Calculations on holes in Cu₂C₃S₃ (space group P1̄) with r²SCAN + SOC (remark: The undoped crystal's own electrons and holes change the coefficient by 10 μV/K or more up to 10²¹ per cm³ at 300 K, up to 10²¹ at 600 K and up to 10²¹ at 900 K, and the second set's often at heavier doping and lower temperature too. Those values, of which some even have their sign reversed, hang on the overlap, and on giving electrons and holes the same relaxation time. r2SCAN can close a real gap. HSE06 gives these bands no gap) yield a S (900 K, doping 1e+18 cm⁻³) of -35 μV/K, a S (900 K, doping 1e+19 cm⁻³) of -35 μV/K, a S (900 K, doping 1e+20 cm⁻³) of -34 μV/K and a S (900 K, doping 1e+21 cm⁻³) of -17 μV/K.
Calculations on CoCr₂Se₄ (space group C2/m) with r²SCAN yield a frequency-pressure slope of the highest phonon mode of 3.8 cm-1/GPa, a Grüneisen parameter γ_i of the highest-wavenumber mode of 0.88, a lowest mode Grüneisen parameter γ_i, excluding modes below 50 cm-1 of 0.3 and a bulk modulus of 67 GPa.